Calculated properties

Within PET-OMat-S (machine-learned potential), Be₄AgLiNa₂Sb₄ in C2/m is found to have a formation enthalpy of -0.06 eV per atom.